{"formula": "bare monoclinic HfO2(-111)", "case": "surface Hf atom (bonded to 6 O, and to N of the adsorbate; 0.9 Å below the adsorbate-free surface's top heavy atom) beside reacted SiH2(NHtBu)2 (split into C4H12NSi (on Hf and O) and C4H10N (on Hf)), coverage 0.76 per nm²", "xc": "PBEsol ΔSCF on r2SCAN+rVV10 geometries", "remark": "its lab check passed, but had no case like this; its calibration, in a metal, may not carry over; other products may be lower; less sure for a transition metal in a compound", "core-level Hf 4f7/2 binding energy (from the vacuum level of the adsorbate-free surface, calibrated to one measured line) [eV]": 21.49}